crystal & symmetry & case & functional & remark & result \\
\hline
Y2NbVO8 & I-4m2 & - & PBEsol & - & shear modulus (Hill average) 46.26 GPa; Young's modulus (Hill average) 124.8 GPa; highest zone-centre vibration of the computed cell 904.6 cm⁻¹; energy of mixing from YVO4 and YNbO4 in the I41/amd structure 1.165 meV/atom; Poisson's ratio (Hill average) 0.348; longitudinal speed of sound in a polycrystal 6.628 km/s \\
Zr2Se & P-3m1 & - & HSE12s & - & calculated band gap 0.00 eV \\
In2ZnHfN4 & Pm & - & MACE-MPA-0 (machine-learned potential) & - & volume 14.9 Å³/atom \\
Zr$_{6}$PtZn & Pm$\bar{3}$, No. 200 & - & MACE-MPA-0 (machine-learned potential) & without LO-TO splitting & top optical phonon 162 cm-1 \\
ordered BeSe$_{0.25}$Te$_{0.75}$ & P$\bar{4}$m2, No. 115 & under an applied pressure of 4 GPa & mBEEF & - & calculated smallest direct gap 2.359 eV \\
TaRh$_{2}$ & Cmcm, No. 63 & biaxial ε$_{∥}$ = -2.4%, (010) plane & SevenNet-l3i5 (machine-learned potential) & - & energy relative to the unstrained cell 15.70 meV/atom; mean in-plane stress, positive in tension -7.286 GPa \\
W$_{2}$CSi & Imm2, No. 44 & - & PBEsol & - & lowest optical phonon at the zone centre (negative if imaginary) 155.5 cm⁻¹; electron-phonon coupling constant λ 0.390; electrons' mean free path at 300 K 6.878 nm \\
Mg$_{2}$AuRh & P4/mmm, No. 123 & - & r2SCAN & - & resistivity times mean free path, ρλ (along c) 13.86 10⁻¹⁶ Ω m² \\
TiIrRuCu & Pmmm, No. 47 & - & vdW-DF-C09 & - & density of states within about 0.2 eV of the Fermi level 1.007 states/eV per atom; mean Fermi velocity 3.110 10⁵ m/s \\
Fe4HfSi3 & P4/mmm & -1% biaxial strain in the (001) plane & r2SCAN & - & calculated band gap 0.00 eV \\
Li2Al2S3Se & C2 & - & PET-OMat-S+D3(BJ) (machine-learned potential) & - & volume 19.9 Å³/atom \\
CsAgSeF$_{6}$ & P312, No. 149 & - & PET-MAD-S 1.6+D3(BJ) (machine-learned potential) & - & lowest optical phonon at the zone centre (negative if imaginary) -82.90 cm⁻¹ \\
HfCr$_{2}$SiC$_{4}$ & P3m1, No. 156 & - & MACE-MPA-0 (machine-learned potential) & - & shear modulus (Hill average) 45.74 GPa; Young's modulus (Hill average) 125.4 GPa; elastic constant C11 245.7 GPa; elastic constant C12 170.2 GPa; elastic constant C13 121.7 GPa; elastic constant C33 181.8 GPa \\
SrCu$_{2}$SiS$_{4}$ & I$\bar{4}$2m, No. 121 & - & HSE06 & - & energy of formation -1.05 eV/atom \\
CdAg6Al & P-6m2 & - & PBEsol & - & bulk modulus 114 GPa \\
CrHfWN3 & P3m1 & on the lattice of CrTiWN3 & PBEsol & - & calculated band gap 0.00 eV \\
CsNS$_{3}$ & R3m, No. 160 & using the FrNS$_{3}$ cell parameters & r2SCAN & - & mean distance to the nearest neighbour 2.027 Å; mean distance from the Cs site to its 16 nearest neighbours 3.871 Å \\
ordered Mg$_{0.6}$Zn$_{0.2}$Cd$_{0.2}$ & Imm2, No. 44 & under an applied pressure of 1 GPa & HSEsol & - & density of states within about 0.2 eV of the Fermi level 0.255 states/eV per atom \\
LaAu$_{5}$ & P6/mmm, No. 191 & - & PET-OMat-S (machine-learned potential) & - & volume 21.5 Å³/atom \\
ordered Sr$_{0.5}$Ca$_{0.5}$NbNO$_{2}$ & I4mm, No. 107 & - & PBEsol & doubtful & hole mass (harmonic mean over directions) 0.592 m_e \\
Sr$_{2}$TeF$_{2}$ & I4/mmm, No. 139 & - & r2SCAN & - & lattice constant a 4.165 Å; lattice constant c 13.20 Å; density 4.945 g/cm³; mean distance to the nearest neighbour 2.697 Å \\
CrFe4Co & F-43m & - & PET-OMat-S (machine-learned potential) & - & volume 11.7 Å³/atom \\
Mg$_{4}$CdZnS$_{6}$ & P2/m, No. 10 & - & PBEsol+D3(BJ) & - & mean electron mass 0.30 m_e \\
Y$_{2}$PdCuAl$_{4}$ & Amm2, No. 38 & - & r2SCAN & - & phonon-limited resistivity at 300 K 24.0 μΩ cm \\